Calculated properties

TaPt2S3Se3 (P3m1)
functional: r²SCAN+rVV10
density of states within about 0.4 eV of the Fermi level: 0.231 states/eV per atom

ZrNi$_3$Zn$_2$ (P$\bar{3}$m1)
functional: DFT-PBEsol
density of states within about 0.4 eV of the Fermi level: 0.639 states/eV per atom

YFe$_6$Ga$_6$ (Immm), neutral Y$_\text{Fe}$ (site 2 of 2), 26-site supercell
functional: SOGGA
density of states within about 0.4 eV of the Fermi level: 0.649 states/eV per atom
spin polarisation near the Fermi level: -22.89 %
net spin moment of the cell: 18.49 μB
largest spin moment on one atom: 1.996 μB

ZrPt$_6$Ag (P4/mmm), Zn$_\text{Pt}$ (next to 4 Ag and 8 Pt), Zn doping level: 8.33%
functional: HISS
density of states within about 0.4 eV of the Fermi level: 0.459 states/eV per atom

Y$_2$CoAl (P4/mmm), Sn$_\text{Al}$, substitution level 1/8
functional: DFT-PBEsol
density of states within about 0.4 eV of the Fermi level: 0.591 states/eV per atom
spin polarisation near the Fermi level: 1.58 %
net spin moment of the cell: 5.455 μB
largest spin moment on one atom: 0.972 μB

SrRh$_3$Zn$_2$ (P6/mmm)
functional: hybrid DFT (HSE06)
density of states within about 0.4 eV of the Fermi level: 0.516 states/eV per atom
shear modulus (Hill average): 52.86 GPa
Young's modulus (Hill average): 138.3 GPa
elastic constant C11: 173.9 GPa
elastic constant C12: 86.09 GPa
elastic constant C13: 85.35 GPa

TiTaCu$_2$Ge$_4$ (P4mm), neutral V$_\text{Ta}$, 32-site supercell
functional: DFT-PBEsol
density of states within about 0.4 eV of the Fermi level: 0.381 states/eV per atom

CaLaAuZn (F$\bar{4}$3m)
functional: HISS
density of states within about 0.4 eV of the Fermi level: 0.555 states/eV per atom

MoNi$_9$Al$_2$ (P4/mmm), Mn$_\text{Ni}$ (site 4 of 4), Mn doping level: 11.1%
functional: DFT (LDA)
density of states within about 0.4 eV of the Fermi level: 0.793 states/eV per atom
spin polarisation near the Fermi level: -20.57 %
net spin moment of the cell: 2.449 μB
largest spin moment on one atom: 2.384 μB

RuCs₂Cl₅Br (I4mm, tetragonal)
functional: r²SCAN+rVV10
density of states within about 0.4 eV of the Fermi level: 0.378 states/eV per atom
spin polarisation near the Fermi level: -99.77 %
largest spin moment on one atom: 1.555 μB

TiMnFe$_2$Ir$_2$Al$_2$ (P$\bar{4}$m2), Ga$_\text{Fe}$, substitution level 1/8
functional: DFT-PBEsol
density of states within about 0.4 eV of the Fermi level: 0.483 states/eV per atom
spin polarisation near the Fermi level: 68.51 %
net spin moment of the cell: 13.01 μB
largest spin moment on one atom: 2.866 μB

Ti$_3$VWC$_5$ (R3m)
functional: DFT-PBEsol
density of states within about 0.4 eV of the Fermi level: 0.362 states/eV per atom

Ba$_2$Pt$_4$NiGe$_3$ (P$\bar{4}$m2)
functional: DFT (r2SCAN)
density of states within about 0.4 eV of the Fermi level: 0.724 states/eV per atom

Pb2CuO3 (Immm)
functional: hybrid DFT (HSE06)
density of states within about 0.4 eV of the Fermi level: 0.116 states/eV per atom

CoNiCuSi (F-43m), Ir substituting for Co, 1 in 8
functional: DFT-PBEsol
density of states within about 0.4 eV of the Fermi level: 0.597 states/eV per atom

HfNb2VN4 (P3m1), neutral N interstitial, 32-atom cell
functional: HISS
density of states within about 0.4 eV of the Fermi level: 0.235 states/eV per atom

TiRh$_2$Si (I4/mmm)
functional: DFT-PBEsol
density of states within about 0.4 eV of the Fermi level: 0.531 states/eV per atom

Fe2CoNi4 (I4/mmm), Ru substituting for Fe, 25% Ru
functional: DFT (r2SCAN)
density of states within about 0.4 eV of the Fermi level: 1.002 states/eV per atom
spin polarisation near the Fermi level: -53.14 %
net spin moment of the cell: 18.5 μB
largest spin moment on one atom: 2.843 μB

UAgCu$_4$ (F$\bar{4}$3m)
functional: OFR2
remark: not the ground state; doubtful: the cell isn't fully relaxed
density of states within about 0.4 eV of the Fermi level: 1.457 states/eV per atom
spin polarisation near the Fermi level: 71.04 %
largest spin moment on one atom: 1.687 μB

WMoAl$_2$ (P4mm), neutral V$_\text{Mo}$, 32-site supercell
functional: DFT (LDA)
density of states within about 0.4 eV of the Fermi level: 0.513 states/eV per atom

Mg$_7$In$_2$Ga (P3m1), neutral V$_\text{In}$ (8-fold site), 40-site supercell
functional: SOGGA
density of states within about 0.4 eV of the Fermi level: 0.333 states/eV per atom

Sc3Si2 (P4/mbm)
functional: DFT (r2SCAN)
density of states within about 0.4 eV of the Fermi level: 0.818 states/eV per atom

Y$_3$RhGe$_3$ (P$\bar{1}$)
functional: hybrid DFT (HSE06)
density of states within about 0.4 eV of the Fermi level: 0.416 states/eV per atom

Ba$_2$Au$_4$AgSi$_3$ (C222), Ge$_\text{Si}$ (5-fold site), substitution level 1/9
functional: DFT-PBEsol
density of states within about 0.4 eV of the Fermi level: 0.393 states/eV per atom